{"compound": "orthorhombic Nd2PtCu", "space_group": "#38", "method": "HISS", "total magnetic moment per atom [Bohr magnetons per atom]": 1.7}
{"compound": "orthorhombic In2Al3P5", "space_group": "#44", "method": "PET-MAD-S 1.6 (machine-learned potential)", "lowest zone-center optical phonon frequency (negative if imaginary) [1/cm]": 62.02, "κl,avg (300 K) [W/(m·K)]": 23.85, "directionally averaged lattice thermal conductivity at room temperature without isotope scattering [W/(m·K)]": 23.90}
{"compound": "cubic CoMn", "space_group": "#221", "method": "MS-B86bl", "mean density of states in a window of roughly ±0.2 eV centred on EF [states/eV per atom]": 0.737, "average Fermi velocity [10⁵ m/s]": 3.720, "spin polarization around the Fermi energy [%]": 81.92, "maximum spin magnetic moment on a single atom [Bohr magnetons]": 2.989}
{"compound": "rhombohedral In3AlN2As2", "space_group": "#160", "method": "PET-OMat-S (machine-learned potential)", "formation energy per atom [eV per atom]": 0.0}
{"compound": "tetragonal NaCd2InS4", "space_group": "#121", "method": "r2SCAN meta-GGA", "a [Å]": 6.070, "c [Å]": 11.29, "density ρ [g/cm3]": 3.919, "⟨dNN⟩ [Å]": 2.521, "mean nearest-neighbour (NN) distance of sulfur for a coordination number of 4 [Å]": 2.571}
{"compound": "tetragonal Na5PS", "space_group": "#123", "method": "SevenNet-l3i5 (machine-learned potential)", "remark": "without LO-TO splitting", "highest phonon wavenumber at q = 0 (without LO–TO splitting) [1/cm]": 218}
{"compound": "orthorhombic Nb5Cr", "space_group": "#65", "system": "(010) plane strained biaxially by -3.6%", "method": "DFT (PBEsol)", "calculated bandgap [eV]": 0.0}
{"compound": "cubic SrYGa4", "space_group": "#216", "method": "SevenNet-l3i5 (machine-learned potential)", "formation energy per atom [eV per atom]": -0.5}
{"compound": "orthorhombic LiSrP", "space_group": "#63", "method": "HSE06@PBE", "calculated bandgap [eV]": 2.1}
{"compound": "trigonal RhNiCu", "space_group": "#156", "method": "optB88-vdW", "mean atomic volume [Å³ per atom]": 13}
{"compound": "face-centered cubic palladium", "observed": "resistivity 10.5 μΩ cm (electrical conductivity)", "method": "r2SCAN meta-GGA", "bulk resistivity at room temperature [μΩ·cm]": 9}
{"compound": "orthorhombic Cu2CdSnSe2S2", "space_group": "#42", "method": "r2SCAN+D3(BJ)+SOC", "remark": "doubtful: the gap is so narrow that the bands may be inverted", "mh* (harmonic average over directions) [m_0]": 0.362}
{"compound": "trigonal Ag2ZnGa2", "space_group": "#164", "method": "MACE-MPA-0 (machine-learned potential)", "lowest zone-center optical phonon frequency (negative if imaginary) [1/cm]": 47.32}
{"compound": "tetragonal CaCu2Sn", "space_group": "#123", "method": "DFT (PBEsol)", "lowest zone-center optical phonon frequency (negative if imaginary) [1/cm]": 15.25}
{"compound": "orthorhombic Mg4ZnS4Te", "space_group": "#44", "method": "GAM", "mean atomic volume [Å³ per atom]": 25}
{"compound": "orthorhombic BeGePAs", "space_group": "#24", "method": "DFT-LDA", "calculated lowest direct bandgap [eV]": 0.945}